Simulation summary

When LaYAu2O4 (P-3m1) (1 + 1 superlattice) is calculated with MACE-MPA-0 (machine-learned potential), the modulus of rigidity (Hill average) is 27.78 GPa, the E_Hill is 76.56 GPa, the highest zone-center phonon frequency of the computed cell is 651.7 cm^-1, the ν_VRH is 0.378, the polycrystalline longitudinal sound velocity is 4.267 km s⁻¹ and the S-wave velocity of the polycrystalline material is 1.890 km s⁻¹.